Simulation summary

Crystal  Space group  System  Functional  Bond length N-P (at the defect) [Å]
wurtzite GaN  P63mc  P on N's site next to interstitial N, charge 0, Cs symmetry  PBEsol at r2SCAN's lattice  1.633